{"compound": "InSn", "space_group": "P4/mmm", "method": "DFT (PBE)", "remark": "doubtful: the cell and its end members may not have kept one structure", "mixing energy relative to In and Sn in the I4/mmm structure [meV atom⁻¹]": 2.996}
{"compound": "SnIn₃", "space_group": "I4/mmm, no. 139", "method": "MACE-MPA-0 (machine-learned potential)", "remark": "doubtful: the cell and its end members may not have kept one structure", "mixing energy relative to In and Sn in the I4/mmm structure [meV atom⁻¹]": -1.655}